Computed values

[GGA-PBEsol] Ag5Cu4 [P31m], neutral Cu-on-Ag antisite (next to 6 Ag and 6 Cu), 27-atom cell, Ag-rich: energy of formation = -0.1 eV
[r²SCAN] K2NaTiOF5 [I4mm], neutral Na antisite on the K site, 30-atom host supercell, chemical potentials taken from the elemental phases: energy of formation = 0.8 eV
[HSE06] Hf2TiGeO8 [Pmmm], neutral vacant O site (next to 1 Hf and 2 Ti), 36-atom host supercell, chemical potentials taken from the elemental phases (remark: doubtful: it includes the strain energy of another functional's geometry): energy of formation = 5.7 eV
[HSE06] Ca2PtPd3Si4 [P-4m2], neutral Ca-on-Pd antisite (4-fold site), 40-atom cell, from the pure elements (remark: doubtful: it includes the strain energy of another functional's geometry): energy of formation = 2.1 eV
[GGA-PBEsol] Ge2Si3C2 [Cm], neutral vacant Ge site (site 3 of 4), 42-atom host supercell, chemical potentials taken from the elemental phases: energy of formation = 4.3 eV
[r2SCAN+rVV10] PbSnTe2 [R3m], neutral Sn antisite on the Pb site, 28-atom host supercell, chemical potentials taken from the elemental phases (remark: doubtful: it includes the strain energy of another functional's geometry): energy of formation = 0.4 eV
[SevenNet-0 (machine-learned potential)] In3Al4P6As [Cm], neutral vacant P site (site 1 of 6), 42-atom host supercell, chemical potentials taken from the elemental phases: energy of formation = 2.4 eV
[PET-OMat-S (machine-learned potential)] CuNiIrS4 [Imma], neutral Cu vacancy, 28-atom cell, from the pure elements: energy of formation = 1.0 eV
[r²SCAN] ordered Sb2Se0.5Te2.5 [Imm2], neutral vacant Sb site (site 2 of 4), 30-atom host supercell, chemical potentials taken from the elemental phases (remark: doubtful: the cells may differ in a second way, such as a distortion that only some of them made, so their differences needn't come from the stated change): energy of formation = -0.9 eV
[r²SCAN] Ta2RuAl3 [P63/mmc], neutral Ta antisite on the Ru site, 36-atom host supercell, chemical potentials taken from the elemental phases: energy of formation = 2.1 eV
[LDA] ordered Ga0.8Al0.2Sb [Cm], neutral vacant Sb site (site 4 of 5), 30-atom host supercell, chemical potentials taken from the elemental phases (remark: doubtful: it includes the strain energy of another functional's geometry): energy of formation = 3.1 eV
[GGA-PBEsol] Ba2As [Fm-3m], neutral vacant As site, As-rich case, periodic cell with 24 atoms: energy of formation = 3.5 eV
[GGA-PBEsol] La2Pt8P [Cm], neutral Pt antisite on the La site, 33-atom host supercell, chemical potentials taken from the elemental phases: energy of formation = 5.7 eV
[MACE-MPA-0 (machine-learned potential)] ScHf2NiCu2Al3 [Amm2], neutral Cu vacancy, 36-atom cell, from the pure elements: energy of formation = 1.5 eV
[PET-OMat-S+D3(BJ) (machine-learned potential)] In8PAs6Sb [Fmm2], neutral P-on-As antisite (site 1 of 2), 32-atom cell, from the pure elements: energy of formation = 0.0 eV
[r2SCAN+SOC] In3Al4As5Sb2 [Cm], neutral Sb-on-As antisite (site 4 of 5), 42-atom cell, from the pure elements (remark: doubtful: it includes the strain energy of another functional's geometry): energy of formation = 0.6 eV
[GGA-PBEsol] La4Sn2O [P21/m], neutral vacant La site (14-fold site), 28-atom host supercell, chemical potentials taken from the elemental phases: energy of formation = 2.4 eV
[HSE06] Ga4Al4As7Sb [Cm], neutral vacant Al site (site 4 of 4), 32-atom host supercell, chemical potentials taken from the elemental phases (remark: doubtful: it includes the strain energy of another functional's geometry): energy of formation = 4.4 eV
[r2SCAN+rVV10] In3AlP3As [Cm], neutral vacant As site (site 2 of 2), 32-atom host supercell, chemical potentials taken from the elemental phases: energy of formation = 3.4 eV
[r2SCAN+rVV10+SOC] ordered GaP0.625Sb0.375 [Pm], neutral P antisite on the Ga site (site 7 of 8), 32-atom host supercell, chemical potentials taken from the elemental phases (remark: doubtful: it includes the strain energy of another functional's geometry): energy of formation = 1.8 eV
[PET-MAD-S 1.6 (machine-learned potential)] AgAl6 [R-3m], neutral vacant Al site (site 3 of 3), Ag-rich case, periodic cell with 28 atoms: energy of formation = 0.7 eV
[r²SCAN] ordered In0.25Al0.75As [I212121], neutral As antisite on the In site, 32-atom host supercell, chemical potentials taken from the elemental phases: energy of formation = 2.1 eV
[GGA-PBEsol] SrCaAl4O8 [Imm2], neutral vacant O site (site 2 of 3), 42-atom host supercell, chemical potentials taken from the elemental phases: energy of formation = 5.9 eV
[HSE06+D3(BJ)] Hf4S3Se4Te [Pm], neutral Se antisite on the S site (site 3 of 3), 24-atom host supercell, chemical potentials taken from the elemental phases (remark: doubtful: it includes the strain energy of another functional's geometry): energy of formation = 0.5 eV